DFT results

[r2SCAN] CaMoO4 (calcium molybdate) [No. 141]: centre wavenumber of the strongest Raman band = 946 cm-1, integrated intensity of the strongest Raman line as a percentage of the total = 35, differential Raman cross section per unit volume of the strongest line = 220 ×10⁻⁹ per cm per sr, Raman efficiency summed over all modes = 640 ×10⁻⁹ per cm per sr, ⟨ε∞⟩ = 3.22
[r²SCAN+rVV10] Ba2LaInS5 [No. 36], T = 300 K: a-axis phonon thermal conductivity κph = 2.4 W m⁻¹ K⁻¹, lattice contribution to the b-axis thermal conductivity = 0.69 W m⁻¹ K⁻¹, κ_lat (c axis) = 0.97 W m⁻¹ K⁻¹
[r2SCAN] Mg3TeO6 (magnesium orthotellurate) [No. 146]: maximum phonon wavenumber = 771 cm-1, highest LO phonon frequency at Γ = 771 cm-1, phonon band centre = 411 cm-1, ΘD from the first moment of the phonon DOS = 789 K, largest gap in the vibrational density of states (VDOS) = 27 cm-1, ZPVE = 76.5 meV atom⁻¹; vs lab value: Mg3TeO6 (R-3): Debye temperature = 320 K
[r2SCAN] AgCuPdF6 [No. 102]: 298 K rms displacement ⟨u_c²⟩^(1/2) of silver atoms = 0.100 Å, Ag RMS displacement ⊥ c at 298 K = 0.122 Å, 298 K rms displacement ⟨u_c²⟩^(1/2) of copper atoms = 0.088 Å, Cu RMS displacement ⊥ c at 298 K = 0.095 Å, 298 K rms displacement ⟨u_c²⟩^(1/2) of palladium atoms = 0.088 Å, Pd RMS displacement ⊥ c at 298 K = 0.095 Å